Computed values

According to r²SCAN, InGa2AlS6 in R3 has a me* of 0.13 m0.

At the r²SCAN+D3(BJ) level, MoWS3Se in Cm, No. 8 (remark: doubtful) shows a me* of 0.69 m0.

At the PBE+D3(BJ) level, a two-dimensional (2D) nanosheet of WMoS4 in Cm, No. 8 (2 layers) (remark: doubtful) shows a me* of 0.75 m0.

According to LDA, WMoSeTe3 in Pm has a me* of 0.53 m0.